DFT results

Compound; Case; Method; Remark; N_contacts/A for Zr(film)–Ir(electrode) [per nm²]; Minimum d(Zr–Ir) across the interface (film Zr, electrode Ir) [Å]; Average Zr(film)–Ir(electrode) contact distance [Å]
orthorhombic (Pca2_1) Hf0.5Zr0.5O2(001) ferroelectric capacitor with O-terminated IrO2(100) electrodes at zero bias; 10 cation planes thick, ordered alloy, rutile IrO2 strained to fit the film, abrupt single-domain model, polarization counted from cubic fluorite, at the interface that the polarization points toward; r²SCAN+rVV10; "not checked against measurements; the film became distorted at an interface; the film reconstructed here"; 7.6; 2.94; 3.24